First-principles data

Formula  Space group  System  Method  Lowest optical phonon at the zone centre (negative if imaginary) [cm⁻¹]
Ba<sub>2</sub>CdBi<sub>2</sub>  Cmc2<sub>1</sub>, no. 36  -  PET-OMat-S (machine-learned potential)  36.56
ZrMo<sub>3</sub>S<sub>5</sub>Te<sub>3</sub>  P3m1, no. 156  -  rVV10  15.19
Pb<sub>2</sub>Fe<sub>2</sub>OS<sub>2</sub>F<sub>2</sub>  I4/mmm, no. 139  under 2 GPa  PBEsol  50.30
SrLuAuSTe<sub>2</sub>  Cmcm, no. 63  -  PET-OMAD-S+D3(BJ) (machine-learned potential)  35.36